1. Mg substituting for Cu at the (101)[010] symmetric tilt grain boundary in θ-CuAl2, 1.08 solute atoms per nm²: RPBE (remark: not checked against measurements; a lower structure of the clean boundary exists) minimum E_seg with respect to an equivalent bulk CuAl₂ site (negative if bound) -0.32 eV